Calculated properties

Within r2SCAN ΔSCF on r2SCAN+rVV10 geometries, an F atom (bonded to Al of the surface) of reacted HF (split into F (on Al) and H (on O)) on clean α-Al2O3(0001) (coverage 0.73 × 10¹⁴ cm⁻²) (remark: its lab check passed, but had no case like this; other products may be lower) is found to have a F 1s core-level binding energy (CLBE, from the surface's pre-adsorption vacuum level, aligned to one measured peak) of 689.57 eV.
a lone Rh adatom on an Al-doped Rh(111) surface (1/4 of top-layer sites substituted) was studied in GGA-PBEsol (remark: the added element's arrangement is assumed), where its shortest distance to an Rh atom at the transition state of the lowest-barrier hop equals 2.39 Å, its adatom height at the transition state of the easiest hop, relative to the clean surface's outermost atom equals 1.86 Å, its q_Bader(TS), lowest-barrier hop equals -0.12 e and its adatom spin moment magnitude (Hirshfeld) at the lowest-barrier hopping saddle point equals 0.00 μ_B.
aqueous HCO3⁻ (singlet, protonated at O; ligand, in any protonation state: carbonate) was studied in B3LYP-D4/C-PCM with 12 explicit outer waters, where its average number of hydrogen bonds donated to outer-sphere water molecules equals 1 and its mean H-bond count with outer waters (solute as acceptor) equals 5.3.
Within optB88-vdW//rev-vdW-DF2, the reaction Al(CH3CH(CH2)CH3)(iPr-amd)* → Al(CH3CH(CH2)CH3)* + iPr-amd* on Al-terminated θ-CuAl2(001) (iPr-amd: N,N'-diisopropylacetamidinate) (remark: the same calculation in rev-vdW-DF2 missed its lab check; the saddle has no imaginary mode on a rigid slab; DFT didn't follow the whole path) is found to have an activation energy (E_a) relative to the adsorbed reactant state of 1.16 eV.